Calculated properties

The (001) facet of Zr2Ti2C3 in C2/m, No. 12 (thickness t = 5.3 Å) was studied in PBEsol, where its density of states within about 0.2 eV of the Fermi level equals 0.975 states/eV per atom.
Ga substituting for Co in Nb2Fe3Co in R-3m (1 in 4) was studied in HSE06 (remark: doubtful: it includes the strain energy of another functional's geometry), where its substitution energy equals -0.11 eV.
A V_F[0] center (site 2 of 3) in a sheet of AuCoF6 (supercell of 32 atoms) was studied in HSEsol, where its calculated widest gap near the Fermi level equals 2.065 eV, its net spin moment of the cell equals 15 μB and its largest spin moment on one atom equals 3.129 μB.
Within HSE06, a Ta_Hf center in K2HfPoO6 in Fm-3m, No. 225 (substitution level 1/4) is found to have a calculated widest gap near the Fermi level of 1.646 eV and a calculated gap between filled and empty levels of 0.000 eV.